Calculated properties

formula; space group; functional; remark; E_f [eV atom⁻¹]
GeCSi2O8; #5; MS2; doubtful: it includes the strain energy of another functional's geometry; -1.9
TaWMoSi6; Cm; DFT-LDA; -; -0.5
ordered ZnS0.5Se0.5; #166; GGA-PBE; -; -0.4
AgSbI4; #156; r2SCAN+rVV10; doubtful: it includes the strain energy of another functional's geometry; -0.4